DFT results

Compound; Symmetry; Case; Functional; Electron effective mass m* [mₑ]
AlScO3; #156; pressure: 4.5 GPa; r2SCAN meta-GGA; 0.47